DFT results

compound; symmetry; system; method; elastic stiffness c44 [GPa]; highest phonon frequency at q = 0 for the cell used in the calculation [1/cm]
GaAlIn2SSe3; No. 156; periodic 1/1 multilayer; PET-OMat-S+D3(BJ) (machine-learned potential); 10.84; 374.0